DFT results

Q: What does HSE06 + Boltzmann transport with a constant mean free path give for CrB4 (space group Immm, no. 71) (r2SCAN-optimized geometry with lattice parameters a < b < c) (remark: the same calculation in r2SCAN missed its lab check; the lattice has imaginary phonons at 295 K in one or more functionals; so anisotropic that a polycrystal's value can lie far from the mean)?
A: The apparent carrier concentration from the magnitude of the mean Hall coefficient at 295 K is 0.707 ×10²² cm⁻³ and the Hall mobility per nm of mean free path at 295 K is 1.65 cm²/(V s).

Q: What does rev-vdW-DF2 give for BH2 adsorbed on Ru(0001) (remark: this method missed its lab check)?
A: The formation energy with BH3(g) and H2(g) as reference states is -2.30 eV.

Q: What does r2SCAN+rVV10 on rescaled r2SCAN geometries give for B trapped at a vacancy in Cu (space group Fm-3m, no. 225) (B with 12 Cu neighbors, incl. vacancy formation, μ_B from α-rhombohedral B) (remark: not checked against measurements)?
A: The heat of solution without zero-point correction is 1.75 eV.

Q: What does r2SCAN+rVV10 give for a substrate-free HfO2 film with a thickness of 8 cation layers, cut parallel to the (110) plane of the polar Pca21 crystal (P ∥ c, 3 HCl(ads) per face, 36 Å² cell) (remark: not checked against measurements; some molecules are loosely bound and turn easily; sensitive to the arrangement of H)?
A: The average cation–OH bond length for OH coordinated to 3 cations on the higher-vacuum-level face is 2.24 Å, the average net Bader charge of OH with 3 cation neighbors at the higher-vacuum-level surface is -0.68 e, the average bond length of 1-fold cation-coordinated H2O at the termination with the higher vacuum level is 2.16 Å and the average Bader charge q(H2O) at sites with 1 nearest-neighbour cation on the face of higher vacuum level is -0.01 e.

Q: What does GGA-PBEsol give for a single Mo adatom at a close-packed step on Mo(110) with Ag in every other edge site (remark: the adatom is metastable, as it's lower once it enters or rearranges the surface; the added element's arrangement is assumed)?
A: The energy change on moving from the terrace to the foot of the step is -0.715 eV.

Task: estimate the GGA-PBEsol result for a Mg-on-Ni substitution (Mg_Ni) in MnP-type NiSi (remark: not checked against measurements).
Answer: change in defect formation energy at -1.5% volumetric strain under hydrostatic deformation 168 meV, change in defect formation energy at +1.5% volumetric strain under hydrostatic deformation -167 meV, ΔEf at -2% biaxial strain in the (001) plane 227 meV, ΔEf at +2% biaxial strain in the (001) plane -272 meV, ΔEf at -1% strain under uniaxial stress along [100] 33 meV and ΔEf at +1% strain under uniaxial stress along [100] -37 meV

Task: estimate the rev-vdW-DF2//r2SCAN+rVV10 result for Si(100)-(2×1) with one OH and one H on each dimer (OH all on the same side of the row) and adsorbed SnCl4 (coverage 0.85 per nm², reacted: split into SnCl3 (on Si) and Cl (on Si), 1 Sn-Cl bond opened) (remark: not checked against measurements; other products may be lower).
Answer: energy of reactive adsorption from the gas phase, negative for exothermic adsorption -1.46 eV

Task: estimate the r2SCAN-D4//rev-vdW-DF2 result for the sublimation 1/2 Zn2(C7H12NS2)4(s) → ZnC14H24N2S4(g) (C7H12NS2 has SMILES CC1CCN(C(=S)[S-])CC1) (molecular solid crystallizing in P-1, primitive cell containing 1 formula unit) (remark: the same calculation in rev-vdW-DF2 missed its lab check on differences between like compounds).
Answer: electronic energy change on sublimation (no vibrational terms) 159.2 kJ/mol and ΔH_sub(298 K) estimated as ΔE_static − 2RT 154.3 kJ/mol

Q: What does rev-vdW-DF2//r2SCAN+rVV10 give for Mo(NtBu)2(NMe2)2 adsorbed on amorphous SiO2 with 4.1 F per nm² (0.69 intact molecules per nm²) (remark: not checked against measurements; one small patch, and a learned potential made the glass; the surface is metastable, as it has a lower form)?
A: The E_ads (negative for stable adsorption) is -0.78 eV.

Q: What does r²SCAN give for tungsten segregated at the Ru(0001)∥O-terminated α-quartz SiO2(0001) coincidence interface (interfacial solute density of one atom per 0.82 nm², 13:4 surface cells in coincidence at 13.9°, SiO2 side strained by -0.9% and -0.9%) (remark: not checked against measurements; an idealized interface, with no sites tried inside the SiO2; the fracture surfaces are metastable; the bare oxygen-rich face may have a lower form)?
A: The solute free-surface segregation energy, Ru fracture surface vs bulk Ru substitutional site (negative if favourable) is -0.37 eV.

Q: What does PBEsol ΔSCF on r2SCAN geometries give for a N–Cl defect pair (N_O–Cl_O) in sapphire (Al2O3) (charge 0, atom: Al with 4 O at 1.78 to 2.10 Å, 1 N at 1.90 Å and 1 Cl at 2.28 Å, 1.9 Å from the defect) (remark: such values missed their lab check, which had only other elements)?
A: The EB(Al 2p) − EB(Al 2p, perfect crystal) is -0.46 eV.

Q: What does r2SCAN ΔSCF on r2SCAN+rVV10 geometries give for an O atom (bonded to Mo, and to Zn of the surface) of intact adsorbed MoO2Cl2 on a-InGaZnO4 functionalized with OH at 6.9 groups/nm² (adsorbate coverage of 0.86 per nm²) (remark: its lab check passed, but had no case like this; one small patch, and a learned potential made the glass; the surface is metastable, as it has a lower form; partly dissociated, with a bond stretched by over 18%; at best metastable, as a reacted form is lower; a bond of the surface opens)?
A: The EB(O 1s) (adsorbate-free surface E_vac = 0, calibrated to one experimental line) is 535.84 eV, the binding energy offset of the oxygen 1s photoemission peak from the substrate's own peak is 1.30 eV, the initial-state component of the O 1s binding energy shift with respect to the substrate line is 1.41 eV and the final-state (screening) contribution to the O 1s binding energy shift from the substrate line is -0.11 eV.

Q: What does B3LYP-D4/C-PCM give for the InSb model cluster InCl2(H2O)-SbH2 at the first transition state of its indium–antimony bond cleavage by HF in aqueous medium (3 further explicit waters, etchant at 1 mol/L, a path on which the metal first binds the new group; at this point: In-F forms)?
A: The In–Sb_LG distance (LG: leaving group) is 2.786 Å, the unsigned wavenumber of the imaginary mode is 61 cm^-1, the forming In–F bond distance is 2.569 Å and the angle θ between the incipient bond and the bond to the leaving group (LG) is 87 °.

Task: estimate the HSE06 + transition-state theory with r2SCAN prefactors result for two H sitting in one O vacancy of amorphous In-Zn oxide having In:Zn = 1:3 (site average) (remark: a learned potential made the glass; not checked against measurements; in r2SCAN it would probably ionise first at some sites; a larger cell would probably lower r2SCAN's barrier at some sites).
Answer: log₁₀(k/s⁻¹), 2 M–H → M–H + hydroxyl via the lowest barrier, charge state 0, 100 °C -2.9, log₁₀(k/s⁻¹), 2 M–H → M–H + hydroxyl via the lowest barrier, charge state 0, 250 °C 1.6 and log₁₀(k/s⁻¹), 2 M–H → M–H + hydroxyl via the lowest barrier, charge state 0, 400 °C 4.2

Q: What does r2SCAN+rVV10 give for the reaction O-H* + MoCl5 → O-MoCl4* + HCl at a full inhibitor layer of (dimethylamino)trimethylsilane (bound by SiMe3(NMe2) + H* → SiC3H9* + C2H7N; 2.7 per nm²), less one molecule per cell, on amorphous WO3 with an OH density of 4.1 nm⁻², as a model of native W oxide (surface cell area 1.46 nm²) (remark: not checked against measurements; a product has no bond to the surface, and might desorb; a surface atom is drawn up, over an unknown barrier; may be too low, as electrons probably enter the slab's coarsely sampled conduction band; one patch of a glass that a learned potential made)?
A: The ΔE, separated reactants → adsorbed products is -0.37 eV and the reaction energy from the separated reactants to the separated products is 0.02 eV.

Q: What does r2SCAN-D4/SMD//B3LYP-D4 give for Ga–N bond breaking mediated by two HF in the GaN model compound Ga(OH)2(H2O)-NHGa(OH)2(H2O) in water (reactants plus 3 explicit H2O, preformed etchant complex conc. 1 M, incoming group attaches to the metal first) (remark: this method missed its lab check; no saddle was found, so a constrained structure stands in for it; includes the metal's uptake of water; the metal may hold too few waters; forms with a further bridge, which can be much lower, were left out)?
A: The Gibbs energy of the third activated complex (breaking of the Ga-N bond and transfer of H) minus that of the separated reactants at 25 °C is 0.1 kJ/mol.